DFT results

GGA-PBEsol gives a (001)-oriented film of Au6Cu5In (about 13 Å thick ({110} on the underlying cubic axes), with Pt for the outermost Au) a workfunction of 5.2 eV.